At the r2SCAN+rVV10 level, Y2NiO4 (I4/mmm) (on the lattice of La2NiO4) shows a theoretical band gap of 1.40 eV. At the HSE06 level, Cd2 F5 K1 (Immm, orthorhombic) shows a theoretical band gap of 5.41 eV.